Simulation summary

When ZrTa$_2$C [No. 65] (-1% (001) biaxial strain) is calculated with r2SCAN, the cell length a is 4.786 Å, the length of lattice vector b is 8.642 Å, the lattice constant c is 3.100 Å, the mass density is 12.04 g/cm^3, the mean NN distance is 2.204 Å and the shortest bond length from C to its first coordination sphere is 2.141 Å.

We ran r2SCAN on HfPd$_5$ [No. 65] and found that its volume per atom is 15.6 Å^3/atom.

When V$_4$Rh$_4$ZnIn$_3$ [No. 107] is calculated with r2SCAN, the E$_f$ is -0.33 eV/atom.

When InGa$_2$As$_3$ [No. 25] is calculated with AM05 (remark: doubtful: it includes the strain energy of another functional's geometry), the E$_f$ is -0.29 eV/atom.

We ran PBEsol on Zr$_3$Ti$_3$Ge$_2$P [No. 189] and found that its volume per atom is 17.1 Å^3/atom.

When Sr$_2$PtH$_4$ [No. 139] is calculated with PET-OMAD-S (machine-learned potential), the K$_0$ is 44 GPa.

We ran HISS on SnC2N2Se2 [P-1] (on the lattice of SnC2N2S2) and found that its calculated direct gap E$_g$,dir is 3.103 eV.

When Cu$_2$HgSiSe$_3$S [No. 8] is calculated with PBEsol (remark: doubtful: the gap is so narrow that the bands may be crossed or inverted), the calculated band gap E$_g$ is 0.12 eV.

We ran r2SCAN on OsB$_2$ [No. 194] and found that its E$_f$ is -0.22 eV/atom.

We ran HISS on AgInSn [No. 26] and found that its density of states within about 0.4 eV of the Fermi energy is 0.320 states/eV per atom.

When GeI2 [P3m1] is calculated with rVV10 (remark: without LO-TO splitting), the top zone-centre optical mode is 176 cm-1.

When Ti4NiPt3Ge4 [P-43m] is calculated with PBEsol, the K$_0$ is 165 GPa.